r²SCAN gives the (100) surface of Ba2YTaO6 (I4/m) (5.9 Å film) an ionization potential of 5.0 eV.
HSE predicts that the (11-20) surface of RaRhF6 (R-3m) (7.6 Å film) has an ionization potential of 8.7 eV.
r²SCAN predicts that a sheet of MoTlOI4 (C2) (2 layers) (remark: not the ground state) has an ionization potential of 5.7 eV.
N12-SX gives a freestanding sheet of Mg2SeI2 an ionization potential of 6.6 eV.
GGA-PBEsol gives the (010) surface plane of ordered Hg0.2Zn0.8Te (#44) (10.9 Å film) an ionization potential of 4.9 eV.
HISS gives the (010) surface plane of ordered In0.4Ga0.6As0.2Sb0.8 (#44) (4.4 Å film) an ionization potential of 5.3 eV.
HISS gives a (100) film of BeTl2SiTe4 (about 8 Å thick (on the ordered crystal's own axes)) an ionization potential of 5.9 eV.
PBEsol+D3(BJ) gives a freestanding sheet of Bi2Se2Te (#160) (1 layer) (remark: doubtful) an ionization potential of 5.4 eV.
HSE gives the (11-20) surface plane of BaTa2O6 (#162) (10.7 Å film) an ionization potential of 8.2 eV.
HSE predicts that the (010) surface plane of Cd3Se2Te (#9) (3.8 Å film) has an ionization potential of 6.0 eV.
GGA-PBEsol gives the (11-20) surface plane of B2PSb (#160) (6.9 Å film) an ionization potential of 5.1 eV.
r²SCAN gives the (11-20) surface of CsRhSe2 (P-3m1) (9.7 Å film) an ionization potential of 3.0 eV.